First-principles data

## Zr5GaSn2(100) in I4/mcm, No. 140, film 11.1 angstroms in thickness
SevenNet-l3i5 (machine-learned potential) results
γ_surf: 1.40 J m-2